Simulation summary

r2SCAN+rVV10 predicts that a shorted metal-ferroelectric-metal structure of Pca2_1 ZrO2(001) with Ti-terminated TiN(111) as top and bottom electrodes (8 cation planes thick, rock-salt TiN strained to fit the film, abrupt single-domain model, polarization counted from cubic fluorite, with 1/2 O removed for each outermost cation at its top interface, polarized toward the top interface, at the interface that the polarization points toward) (remark: not checked against measurements; the film reconstructed here) has an areal density of O(film)–Ti(electrode) contacts of 11.3 per nm², a shortest contact distance between film O and electrode Ti atoms of 2.06 Å, a mean contact distance between the film's oxygen and the electrode's titanium atoms of 2.17 Å, an areal density of Zr(film)–Ti(electrode) contacts of 27.5 per nm², a shortest contact distance between film Zr and electrode Ti atoms of 2.86 Å and a mean contact distance between the film's zirconium and the electrode's titanium atoms of 3.28 Å.
r2SCAN+rVV10 predicts that a shorted metal-ferroelectric-metal structure of Pca2_1 Hf0.5Zr0.5O2(001) with Ti-terminated TiN(111) as top and bottom electrodes (8 cation planes thick, ordered alloy, rock-salt TiN strained to fit the film, abrupt single-domain model, polarization counted from cubic fluorite, with 1/2 O added and 1/2 H added for each outermost cation at its top interface, polarized toward the top interface, at the interface that the polarization points away from) (remark: not checked against measurements) has an areal density of O(film)–Ti(electrode) contacts of 22.7 per nm², a shortest contact distance between film O and electrode Ti atoms of 2.07 Å, a mean contact distance between the film's oxygen and the electrode's titanium atoms of 2.16 Å, an areal density of Zr(film)–Ti(electrode) contacts of 13.9 per nm², a shortest contact distance between film Zr and electrode Ti atoms of 2.92 Å and a mean contact distance between the film's zirconium and the electrode's titanium atoms of 3.48 Å.